Computed values

Q: What does DFT-PBEsol give for YBiO₄ in No. 141 (remark: doubtful: the cell is unstable against strain in DFT)?
A: The elastic constant C11 is 187.0 GPa, the elastic constant C12 is 50.08 GPa, the elastic constant C13 is 88.00 GPa, the elastic constant C33 is 276.0 GPa and the elastic constant C44 is 44.93 GPa.